Calculated properties

crystal & case & theory & remark & result \\
\hline
freestanding (100)-oriented ZrO$_{2}$ thin film 6 cation layers thick, cut from the ferroelectric orthorhombic Pca2_1 phase & P ∥ c, 1 HF(ads) per face, 26 Å² cell & r2SCAN+rVV10 & not checked against measurements & average Bader charge per cation in cation layer 1 from each surface, both sides averaged 2.68 e; average Bader charge per cation in cation layer 2 from each surface, both sides averaged 2.68 e; average Bader charge per cation in cation layer 3 from each surface, both sides averaged 2.68 e \\
amorphous InGaZnO$_{4}$ & O atom (neighbours Ga at 1.82 Å (which has 4 O), Zn at 1.96 Å (5 O), Zn at 1.98 Å (4 O)), 1 eV broadening applied, energies calibrated with the experimental ZnO peak, for defect-free quenched realization 8 after reorganising to a lower-energy structure & r2SCAN with a full core hole & not checked against measurements; a learned potential made the glass & X-ray absorption cross-section σ at O K-edge peak 1 of 4 0.91 Mb; peak absorption cross section at the oxygen K edge (2nd peak out of 4) 0.84 Mb; O K-edge XANES peak cross-section (peak 3 of 4) 0.80 Mb; σ$_{abs}$ at the 4th of 4 O K-edge maxima 0.47 Mb \\
Cl⁺ fragment ion production via e⁻ + AlCl3(OH2) → AlCl2(OH2) + Cl⁺ + 2e⁻ in the gas phase & - & PBE0-D3(BJ)//ωB97X-D3(BJ) & not checked against measurements & thermochemical reaction threshold ΔE(0 K) 18.07 eV \\
SiHCl* → SiCl* + H* on Co/Si-terminated CoSi(100) & - & optB88-vdW//rev-vdW-DF2 & not checked against measurements & reaction energy at infinite separation of the adsorbed species 0.08 eV \\
initially bare a-Al$_{2}$O$_{3}$ with 9.9 HF adsorbed per nm² & removal of one surface atom as AlF3(g), surface area of 1.11 nm² per cell & r2SCAN+rVV10 & not checked against measurements; a rebuilt layer, which a real surface needn't reach; an upper bound; one patch of a glass that a learned potential made; the slab may be too thin & minimum removal energy over the sites sampled, any ligands coming from the surface 4.52 eV \\
amorphous Ga$_{2}$O$_{3}$ & O atom (bonded to 3 Ga at 1.88 to 1.92 Å) (the lower in coupling of 2 such), defect-free, melt-quenched sample 2 & r2SCAN & such values missed their lab check; a learned potential made the glass & NQCC C_Q for ¹⁷O 5.24 MHz; EFG asymmetry parameter η 0.55 \\
regular Zn-O bond near the boundary between an amorphous SiO$_{2}$ layer and its amorphous InGaZnO$_{4}$ underlayer (model 2) & 0.1 Å into the amorphous SiO2 from interface 1, total charge 0, reaction: Zn-O + H2 → Zn-H + H-O & HISS & one path at one site in one model; may include a change elsewhere in the stack; not checked against measurements & IS energy referenced to the separated reactants, neutral site and gas-phase H$_{2}$ 0.18 eV; ΔE$_{TS}$ vs. neutral site + H$_{2}$(g) 1.77 eV; energy change from the isolated neutral site and gaseous H$_{2}$ to the final state 0.34 eV \\
rutile-structured TiO$_{2}$ with Ti-site Ge substitution (1 in 8 f.u.) & film orientation: (001), biaxial strain: +2%, SG: C2/m, axes: ideal rutile cell, a ≤ b, T: 0 K, single domain, constant strain & LDA & the same calculation in r2SCAN+rVV10 missed its lab check; functionals disagree on whether it's polar; undoped rutile TiO2 comes out much too soft & cross-plane relative permittivity ε$_{r}$ from the D–E chord between ±1 MV/cm 167; field-induced polarization perpendicular to the film at 1 MV/cm 14.69 μC cm⁻²; out-of-plane W$_{st}$ at 1 MV/cm 6.63 J/cm³ \\
InAs (space group F-43m) doped with 6.6×10²⁰ cm⁻³ Sn occupying 3.7% of the In sublattice & periodically repeated neutral impurity, at the pure host's r2SCAN+rVV10 lattice constants, SOC not included & TASK on r2SCAN geometries & the same calculation in HSE06 missed its lab check & theoretical ΔE$_{g}$ (undoped host, same electron density, jellium background) -0.023 eV \\
AlN(0001) with three NH$_{2}$ and one NH$_{3}$ per four surface Al atoms & reaction N-H* + Ru(EtCp)(dmpd) → N-Ru(dmpd)* + EtCpH (Ru(EtCp)(dmpd) = (2,4-dimethylpentadienyl)(ethylcyclopentadienyl)ruthenium), A = 1.00 nm² per cell & r2SCAN+rVV10 & the polar slab has an unscreened field & newly formed Ru-N bond length in the product 1.90 Å \\
the gas-phase dissociative electron attachment e⁻ + RhOCl → RhCl⁻ + O & - & B2GP-PLYP-D3(BJ)//ωB97X-D3(BJ) & not checked against measurements & thermochemical reaction threshold ΔE(0 K) 2.64 eV \\
gaseous O2⁺ & doublet, cation of: oxygen & ωB97X-D3(BJ) & - & ZPE correction 0.132 eV; harmonic frequency 2130 cm^-1 \\
polar o-HfO$_{2}$ (Pca2_1) with a cation sublattice that is 6.25% Mo and 3.12% vacant, the vacancies compensating the Mo & zero stress, one Hf$_{29}$Mo$_{2}$O$_{64}$ special quasirandom structure (SQS) & r2SCAN & - & mean static relative permittivity at constant strain 24.9; static dielectric constant along the long a axis at fixed strain 21.5; static dielectric constant along b at fixed strain 24.9; static dielectric constant parallel to the polarization axis c at constant strain 28.3 \\
Ru(0001) (clean surface) & (dimethylamino)dimethyl(3,3,3-trifluoropropyl)silane adsorbed, A = 1.01 nm² per cell & rev-vdW-DF2//r2SCAN+rVV10 & this method missed its lab check on desorption & molecular adsorption energy (negative if bound) -1.23 eV \\
the fcc Rh(111) / δ-Ni2Si(010) junction & listed from the bottom up, matched at 11:2 surface cells, strained by up to 1.7%, each crystal's close-packed rows turned from the last one's by 1° & RPBE & the same calculation in r2SCAN missed its lab check; an idealized interface & work of adhesion between lower rhodium and upper Ni$_{2}$Si 3.38 J/m2 \\
Si(100)-(2×1) slab with one OH at the same end of every dimer in a row and one H at the opposite end & Cl atom (bonded to Si of the surface) of reacted ClF3 (split into Cl (on Si) and 3 × F (on Si)), adsorption density 0.85 nm⁻² & HSE06 ΔSCF on r2SCAN+rVV10 geometries & not checked against measurements; other products may be lower & XPS chemical shift of Cl 2p3/2 vs. Cl bonded to 3 F in ClF$_{3}$(g) -8.93 eV \\